According to r2SCAN+rVV10, one H2 molecule on free-standing monolayer 1H-MoSe2 with O in place of one Se of the upper face (at its physisorption minimum on the upper side) has a height of its centre of mass above the sheet's mid-plane of 3.86 Å, a centre-of-mass distance from the centre of the defect measured parallel to the sheet of 0.10 Å, a molecular-axis tilt from the membrane normal of 8 deg, a net charge of the molecule from Bader analysis of 0.00 e, a shortest H(molecule)–O(sheet) distance of 2.40 Å and an intramolecular H-H bond length of 0.746 Å.